Calculated properties

Compound & Symmetry & Case & Functional & Remark & Result \\
\hline
InLuO$_{6}$Zn$_{3}$ & No. 160 & - & DFT (PBEsol) & - & C13 80.75 GPa; C33 201.3 GPa; C44 41.49 GPa; Poisson's ratio (Hill) 0.350; polycrystalline longitudinal elastic wave velocity v$_{l}$ 5.357 km s⁻¹; transverse wave speed c$_{T}$ in a polycrystalline solid 2.572 km s⁻¹ \\
Sr2RhAl & R3m & - & PET-OMat-S (machine-learned potential) & - & isotropic shear modulus μ (Hill approximation) 11.35 GPa; aggregate Young's modulus Y (VRH) 30.27 GPa; C11 63.88 GPa; C12 35.50 GPa; C13 10.80 GPa; C33 44.06 GPa \\
Au$_{2}$RhY & No. 139 & - & MACE-MPA-0 (machine-learned potential) & - & isotropic shear modulus μ (Hill approximation) 47.66 GPa; aggregate Young's modulus Y (VRH) 127.0 GPa; C11 173.0 GPa; C12 110.3 GPa; C13 100.3 GPa; C33 173.4 GPa \\
SiTi$_{3}$ & No. 221 & - & r2SCAN meta-GGA & - & polarization-averaged intraband plasma energy 3.469 eV; orientationally averaged ρλ figure of merit 13.48 10⁻¹⁶ Ω m² \\
Al$_{3}$Ga$_{5}$Se$_{7}$Te & No. 156 & - & rVV10 & doubtful: the gap is so narrow that the bands may be inverted & m$_{e}$* 0.10 m0 \\
RbLiBr₂ & Immm & - & WC & - & calculated direct gap E$_{g}$,dir 4.153 eV \\
AsCdGaO & No. 160 & - & DFT (PBEsol) & without LO-TO splitting & highest Γ-point phonon frequency 516 cm^-1 \\
AgAl & No. 131 & - & AM05 & - & density of states N(E) averaged over approximately E$_{F}$ ± 0.2 eV 0.299 states/eV per atom \\
Sr2RuRhSi2 & P-4m2 & - & HSE06 hybrid DFT & - & density of states N(E) averaged over approximately E$_{F}$ ± 0.2 eV 0.482 states/eV per atom \\
RbPbIrH6 & P3m1 & - & PET-OMAD-S (machine-learned potential) & - & isotropic shear modulus μ (Hill approximation) 19.70 GPa; aggregate Young's modulus Y (VRH) 46.92 GPa; C11 63.43 GPa; C12 23.73 GPa; C13 12.20 GPa; C33 28.06 GPa \\
CrGe4 & Im-3m & - & r2SCAN meta-GGA & - & cell volume per atom 18 Å3/atom \\
LiTiRhPb & F-43m & on the lattice of LiZrRhPb & BLYP & doubtful & orientationally averaged electronic relative permittivity ε$_{r}$,∞ 28.78; orientationally averaged refractive index in the long-wavelength limit 5.365 \\
TaNbMo2 & P4/mmm & - & rSCAN & - & density of states N(E) averaged over approximately E$_{F}$ ± 0.2 eV 0.592 states/eV per atom; average Fermi velocity 7.425 10⁵ m/s \\
MnWB4 & Immm & - & optB88-vdW & - & net magnetic moment μ 0.5 μB per atom \\
CGeSi$_{8}$ & No. 160 & - & HSE06 hybrid DFT & doubtful: it includes the strain energy of another functional's geometry & enthalpy of formation 0.2 eV per atom \\
TiTaVRh & F-43m & - & DFT (PBEsol) & - & C44 56.95 GPa; polarization-averaged intraband plasma energy 4.394 eV; orientationally averaged ρλ figure of merit 10.09 10⁻¹⁶ Ω m²; Poisson's ratio (Hill) 0.349; polycrystalline longitudinal elastic wave velocity v$_{l}$ 5.318 km s⁻¹; transverse wave speed c$_{T}$ in a polycrystalline solid 2.563 km s⁻¹ \\
MgS$_{3}$Se$_{2}$Zn$_{4}$ & No. 160 & - & OFR2 & - & cell volume per atom 21 Å3/atom \\
Hg$_{7}$S$_{2}$Se$_{2}$Te$_{3}$ & No. 160 & - & PET-OMat-S (machine-learned potential) & - & isotropic shear modulus μ (Hill approximation) 13.86 GPa; aggregate Young's modulus Y (VRH) 37.05 GPa; C11 60.58 GPa; C12 26.80 GPa; C13 24.65 GPa; C33 66.79 GPa \\
AuHf$_{4}$N$_{2}$Zn & No. 187 & - & DFT (PBEsol) & without LO-TO splitting & highest Γ-point phonon frequency 537 cm^-1 \\
Ge$_{2}$O$_{6}$Ti & No. 162 & at the lattice parameters of TiSn$_{2}$O$_{6}$ & r2SCAN meta-GGA & - & mean nearest-neighbor separation 2.001 Å; average distance from the Ge site to its 6 nearest neighbors 1.987 Å \\
Ca3SeSiC2 & Cmmm & - & DFT (PBEsol) & doubtful: the cell and its end members may not have kept one structure & mixing enthalpy with respect to Cmmm Ca$_{3}$SeC$_{3}$ and Cmmm Ca$_{3}$SeSi$_{3}$ 321.1 meV per atom \\
MgBeZn4S6 & P3m1 & - & MS0 & - & calculated direct gap E$_{g}$,dir 3.106 eV \\
MgS$_{2}$ & No. 58 & - & TASK & - & calculated direct gap E$_{g}$,dir 2.866 eV \\
CsNaS$_{2}$ & No. 44 & - & DFT (PBEsol) & - & m$_{e}$* 0.64 m0 \\
Cl$_{2}$Li$_{5}$N & No. 71 & at the lattice parameters of Li$_{5}$NBr$_{2}$ & HSE06 hybrid DFT & - & calculated direct gap E$_{g}$,dir 3.380 eV \\
AsNbS & No. 71 & - & r2SCAN meta-GGA & without LO-TO splitting & highest Γ-point phonon frequency 313 cm^-1 \\
AcLaRb$_{2}$Se$_{4}$ & No. 10 & - & DFT (PBEsol) & - & lowest ω$_{opt}$(Γ) (< 0 if imaginary) 48.45 cm^-1; orientationally averaged electronic relative permittivity ε$_{r}$,∞ 5.187; orientationally averaged refractive index in the long-wavelength limit 2.277 \\
AlBiSZn & No. 160 & - & HSE06 hybrid DFT & doubtful: it includes the strain energy of another functional's geometry & enthalpy of formation -0.4 eV per atom \\
AgW$_{3}$ & No. 71 & - & PET-OMat-S (machine-learned potential) & - & enthalpy of formation 0.6 eV per atom \\
Cu$_{2}$Ga$_{2}$LaY & No. 164 & - & rev-vdW-DF2 & - & density of states N(E) averaged over approximately E$_{F}$ ± 0.2 eV 0.857 states/eV per atom \\
CMgScSnTi & No. 47 & - & MACE-MPA-0 (machine-learned potential) & - & cell volume per atom 17 Å3/atom \\
Al$_{6}$As$_{5}$P & No. 21 & biaxially strained by +1.5% in the (001) plane, cell otherwise fixed & r2SCAN meta-GGA & - & strain energy 5.426 meV per atom; ⟨σ$_{∥}$⟩ (tension positive) 2.515 GPa \\